Calculated properties

Within HSE06-D3(BJ)//r2SCAN+rVV10, the etch step (*Si)2(*SiH)SiH + H(g) → (*Si)(*SiH)SiH2 + *Si (H• breaking the Si-Si back bond; doped with P; P in place of a subsurface Si, two bonds from the site) on Si(100)-(2×1):H with one H per dimer atom (lateral cell size: 1.18 nm²) (remark: a state is metallic, and so sensitive to the k-mesh; its electronic state is in doubt; its k-points omit Γ, so the gap may be too wide) is found to have a calculated band gap of the thin slab before the reaction step, including surface states of 0.00 eV.
gaseous PtOBr⁻ (triplet, anion of: bromooxoplatinum) was studied in ωB97X-D3(BJ), where its d(Pt–O) equals 1.777 angstrom, its d(Pt–Br) equals 2.416 angstrom and its ∠Br–Pt–O equals 180 °.
Within r²SCAN, polar Pca2₁ HfO$_{2}$ containing Bi on 6.25% of cation sites together with compensating O-site vacancies on 1.56% of O sites (σ = 0, single SQS configuration, Hf$_{30}$Bi$_{2}$O$_{63}$) (remark: not checked against measurements) is found to have an average ion-clamped dielectric constant ε$_{∞}$ of 4.81.
An In atom (bonded to 5 O; to 4 O without the defect; 1.88 Å from the defect) at an O vacancy (charge +2; the missing O was bonded to 3 In; nearest metals In at 1.9 Å, In at 2.1 Å, In at 2.6 Å, Zn at 2.9 Å and Zn at 3.3 Å) in amorphous In-Zn mixed oxide with a molar In-to-Zn ratio of 1:1 was studied in r²SCAN (remark: such values missed their lab check, which had only other elements; a learned potential made the glass), where its nuclear quadrupole interaction constant C_Q(¹¹⁵In) equals 358 MHz and its quadrupolar asymmetry parameter η$_{Q}$ equals 0.46.
An O atom (neighbours In at 2.01 Å (which has 5 O), In at 2.07 Å (5 O), In at 2.08 Å (6 O); 2.83 Å from the defect) at an O vacancy (charge 0; the missing O was bonded to 3 In; nearest metals In at 1.7 Å, In at 1.8 Å, In at 2.2 Å, In at 3.2 Å and Ga at 3.6 Å) in a-InGaZnO (In:Ga:Zn = 3:1:1) was studied in r2SCAN ΔSCF (remark: not checked against measurements; a learned potential made the glass), where its ΔBE(O 1s) relative to the O mean in the defect-free film equals -0.42 eV.
Within PBE0-D3(BJ)//ωB97X-D3(BJ), gaseous GeCl4(py) (name: tetrachloro(pyridine)germanium) (remark: not checked against measurements) is found to have a vertical ionization energy of 9.78 eV, an EA_v of 0.77 eV, an adiabatic electron affinity for forming the anion as weakly bound fragments of 2.14 eV and an E(neutral) − E(anion) at the optimised anion geometry (weakly bound fragments) of 3.87 eV.
The reaction In-O + H2O → In-OH + H-O of one molecule with one In-O bond in InGaZnO$_{4}$ (amorphous) (a single bond of length 2.12 Å selected for low TS energy, target In bound to 6 O, departing O bound to 1 Zn plus 2 In at 116° and 138° from the bond) was studied in r2SCAN+rVV10 (remark: barely checked against measurements; a learned potential made the glass; other bonds change too; probably about 0.2 eV too low, to judge by coupled cluster on molecules; the search is unsure in glasses with a metal; includes the molecule's move from another atom, where it may react more easily; the attacked bond doesn't fully break), where its barrier height from the molecule's lowest-energy configuration adjacent to the bond equals 0.11 eV.
the gas-phase reaction SiCl2(NMe2)2 → SiCl2(NMe2) + NMe2 was studied in a collision-limit estimate on r2SCAN-D4//PBE0-D3(BJ) (remark: not checked against measurements), where its log10 of the upper limit to the high-pressure-limit rate constant (s⁻¹) at 200 °C equals -20.3, its log10 of the upper limit to the high-pressure-limit rate constant (s⁻¹) at 300 °C equals -13.2 and its log10 of the upper limit to the high-pressure-limit rate constant (s⁻¹) at 400 °C equals -8.2.